{"compound": "orthorhombic Y4SnCSb", "space_group": "#63", "method": "r2SCAN", "real part of the dielectric function at 633 nm": 8.5, "imaginary permittivity ε″ at 633 nm": 12}
{"compound": "Ti4AsN2", "space_group": "Cmcm", "method": "r2SCAN", "real part of the dielectric function at 633 nm": -4.0, "imaginary permittivity ε″ at 633 nm": 22}
{"compound": "tetragonal SmRe4Si2", "space_group": "#136", "method": "r2SCAN", "real part of the dielectric function at 633 nm": 12, "imaginary permittivity ε″ at 633 nm": 21}
{"compound": "orthorhombic Pd5Bi", "space_group": "#67", "method": "r2SCAN", "real part of the dielectric function at 633 nm": -9.8, "imaginary permittivity ε″ at 633 nm": 22}
{"compound": "hexagonal Y2Co3Ru", "space_group": "#194", "method": "r2SCAN", "real part of the dielectric function at 633 nm": 2.4, "imaginary permittivity ε″ at 633 nm": 26}
{"compound": "Y3Rh9Zn3Si2", "space_group": "P-62m", "method": "r2SCAN", "real part of the dielectric function at 633 nm": -0.93, "imaginary permittivity ε″ at 633 nm": 22}
{"compound": "trigonal V4CP2N", "space_group": "#164", "method": "r2SCAN", "real part of the dielectric function at 633 nm": 2.2, "imaginary permittivity ε″ at 633 nm": 22}
{"compound": "tetragonal TaPt9Ga2", "space_group": "#123", "method": "r2SCAN", "real part of the dielectric function at 633 nm": 17, "imaginary permittivity ε″ at 633 nm": 35}
{"compound": "orthorhombic ScPtGe", "space_group": "#62", "method": "r2SCAN", "real part of the dielectric function at 633 nm": 2.5, "imaginary permittivity ε″ at 633 nm": 13}
{"compound": "Sc10Ge3Sb3", "space_group": "P-62m", "method": "r2SCAN", "real part of the dielectric function at 633 nm": 5.0, "imaginary permittivity ε″ at 633 nm": 16}
{"compound": "Mg3Au12Ga", "space_group": "P4/mmm", "method": "r2SCAN", "real part of the dielectric function at 633 nm": -10, "imaginary permittivity ε″ at 633 nm": 9.3}
{"compound": "Ba2In4GaAl3", "space_group": "P-4m2", "method": "r2SCAN", "real part of the dielectric function at 633 nm": 2.6, "imaginary permittivity ε″ at 633 nm": 28}